DFT results

Crystal  Symmetry  System  Functional  Remark  Result  experimental value
Dy2Mo3Si4  P21/c  -  r2SCAN  -  average volume per atom 16.7 Å³ per atom  -
InBe2Si2N5  P63mc  -  r2SCAN  -  ΔHf -0.78 eV per atom  -
FeF3  I-4  -  r²SCAN+U  -  computed smallest direct gap 1.83 eV  -
Ti4Te5  I4/mmm  -  r²SCAN+rVV10  -  ΔHf -0.65 eV per atom  -
Rh3WAs5  P21  -  r²SCAN+rVV10  -  mass density 9.79 g/cm3; formation energy with respect to competing phases 112 meV atom⁻¹; cohesion energy 4.97 eV per atom; density of states at the Fermi energy 0.32 per eV per atom  -
InMn2LiRb3F11  P4/nmm  -  r²SCAN+U  -  mass density 4.46 g/cm3  -
LiMoAsS  P63mc  -  r²SCAN+rVV10  -  average volume per atom 16.0 Å³ per atom  -
brannerite-type V2ZnO6  -  -  r²SCAN+U  -  mass density 4.38 g/cm3  V2ZnO6 (C2): density = 4.38 g/cm³ (single crystal, X-ray density)
V2Ba2Se5  P-1  -  r2SCAN  the magnetic order is undecided  magnetization M 0.44 μB per atom  -
Al2GaCuO5  P3m1  -  r2SCAN  -  magnetization M 0.00 μB per atom  -
LiV4OF15  Amm2  -  r²SCAN+U+rVV10  -  magnetization M 0.00 μB per atom  -
RuWO5  Pnna  -  r²SCAN+rVV10  -  ΔHf -1.75 eV per atom  -
NiMnSc4  F-43m  -  r2SCAN  -  magnetization M 0.00 μB per atom  -
Cs3Au3Bi2  R-3m  -  HSE06  -  computed smallest direct gap 1.75 eV; computed electronic band gap Eg with SOC included 1.42 eV  -
Sc4InN5  C2/m  -  r2SCAN  -  average volume per atom 11.6 Å³ per atom  -
Ga7B3  P-1  -  r2SCAN  -  average volume per atom 16.5 Å³ per atom  -
Nb2VS4  Pbcn  -  r²SCAN+rVV10  -  magnetization M 0.00 μB per atom  -
ZrGa2NiN4  P31m  -  r2SCAN  -  mass density 6.11 g/cm3; formation energy with respect to competing phases 94 meV atom⁻¹; cohesion energy 5.16 eV per atom; density of states at the Fermi energy 0.08 per eV per atom  -
AlAu6P3  C2  ISPIN = 1  r²SCAN+rVV10  -  ΔHf -0.13 eV per atom  -
Cu3CaO4  Cmmm  -  r²SCAN+U+rVV10  -  magnetization M 0.00 μB per atom  -
TaGa2Ge2  P4mm  -  r2SCAN  -  mass density 8.23 g/cm3; formation energy with respect to competing phases 217 meV atom⁻¹; cohesion energy 4.22 eV per atom; density of states at the Fermi energy 0.26 per eV per atom  -
Sr4O6S2  P1  -  r2SCAN  -  mass density 3.92 g/cm3  -
V3O5  C2/c  -  r²SCAN+U  -  shear elastic modulus 63 GPa; E-modulus 164 GPa  -
Ga3BaSbO5  C2  -  r2SCAN  -  ΔHf -2.03 eV per atom  -